Simulation summary

(001) face of monoclinic HfO2, reconstructed while bare and then modified by replacing O with 2 Br at 0.9 per nm², recoil ejection of Hf from the surface, outward kick perpendicular to the surface on the Hf atom (5 Hf-O plus 1 Hf-Br surface bonds, 1.92 Å below the top atom), 1.06 nm² supercell at 0 K
functional: r²SCAN
remark: not checked against measurements
frozen-atom removal energy (to take neutral Hf far away with every atom frozen): 23.61 eV

initially bare TiN(100) surface with N replaced by 2 O (5.6 per nm²), recoil ejection of O from the surface, O atom 2.09 Å below the topmost atom, with 4 O-Ti bonds to the surface, recoil along the outward surface normal, 0.71 nm² cell, 0 K
functional: r2SCAN+rVV10 on r2SCAN geometries
remark: not checked against measurements
frozen-atom removal energy (to take neutral O far away with every atom frozen): 8.75 eV